Computed values

crystal	system	method	remark	result
the gas-phase reaction HfCpCl3 + cyclo[OSiH2OSiH2OSiH2] → Hf(OSiH2OSiH2OSiH2(cyclo[CHCHCHCHCH]))Cl3	second reactant: a molecular model of a siloxane ring of three Si; surface modeled: silica	transition-state theory with Eckart tunneling on PW6B95-D3(BJ)//ωB97X-D3(BJ)	not checked against measurements; another of the model's groups binds in the highest saddle, which may lie too low	log10 k_HPL at 100 °C (k in cm³/molecule/s) -36.0; log10 k_HPL at 200 °C (k in cm³/molecule/s) -31.9; log10 k_HPL at 300 °C (k in cm³/molecule/s) -29.1; log10 k_HPL at 400 °C (k in cm³/molecule/s) -27.1
ZrO2 in the tetragonal P42/nmc structure with Zn replacing 3.12% of the cations, charge-balanced by vacancies on 1.56% of the O sites	clamped to the polar phase's (001) plane at 0% biaxial strain, in its own lowest orientation, one quasi-random Zr31ZnO63 cell	r2SCAN+rVV10	this method missed its lab check	energy difference from the polar Pca2_1 film, E − E_film(Pca2_1) 18.2 meV per formula unit
third transition state in the aqueous cleavage of the Si-Si bond of SiH(OH)-SiH2 in the ring SiH(OH)(SiH2)5 (a cluster model of amorphous silicon) by F⁻	3 further explicit waters, etchant at 1 mol/L, associative path; at this point: H transfer	B3LYP-D4/C-PCM	-	Si–Si(leaving group) distance 4.065 Å; magnitude of the unstable-mode frequency 827 cm^-1
pristine (100) face of MgO	ordered monolayer of the sulfonic acid C6H6O3S (R-SO3H → RSO3* + H*, R = phenyl, H* on a surface anion), 4.55 molecules per nm², 2 per cell	optB88-vdW on rev-vdW-DF2 geometries	not checked against measurements	reaction energy per molecule relative to the uncoated surface and gas-phase molecules (negative = favorable) -2.41 eV